* RbPrSe2 (0001)/CaI2 (0001) stack: r²SCAN+rVV10 work of separation 0.149 J/m², shortest distance across 3.82 Å, interface dipole -0.503 eV